Simulation summary

| Crystal | Space group | Theory | Remark | E_form [eV atom⁻¹] |
|---|---|---|---|---|
| tetragonal GeWO5 | No. 107 | DFT (r2SCAN) | doubtful: it includes the strain energy of another functional's geometry | -1.86 |
| rhombohedral PbSiAs2 | No. 160 | PBE+D3(BJ) | - | 0.16 |